DFT results

| compound | space group | system | theory | remark | result | observed |
|---|---|---|---|---|---|---|
| WSnO5 | Amm2 | - | LDA | - | volumetric mass density 6.595 g/cm³; average nearest-neighbor distance 1.892 Å; lattice constant a 3.803 Å; cell parameter along the b axis 3.788 Å; c-axis length 13.37 Å; average of the 6 shortest interatomic distances from the Sn site 2.085 Å | - |
| GaFe | Pm-3m | - | PBEsol | - | c12 167.4 GPa; c44 137.3 GPa; largest local spin magnetic moment μ_spin 0.714 Bohr magnetons; ν (Hill average) 0.302; longitudinal sound speed in the polycrystalline material 5.995 km s⁻¹; polycrystalline transverse sound velocity 3.191 km s⁻¹ | - |
| fluorite-type MgH2 | - | - | LDA | doubtful: it includes the strain energy of another functional's geometry | E − E_rutile 88.97 meV per atom | - |
| half-Heusler FeTaSb | F-43m | - | HSE06 | - | theoretical direct band gap 2.355 eV | - |
| ordered Cd0.5Zn0.5S | P3m1 | - | HSE06@PBE | - | theoretical energy gap 2.3 eV | - |
| NbTa2TiC4 | P2/m | under biaxial strain of +0.75% in the (001) plane | r²SCAN | - | mean atomic volume 11 Å^3/atom | - |
| zinc-blende GaN | - | - | TASK | - | harmonic mean of the directional hole effective masses 0.403 m0 | GaN (wurtzite, P63mc): hole mass = 0.8 m_e |
| VTa2C3 | Immm | - | PBE | - | mean atomic volume 11 Å^3/atom | - |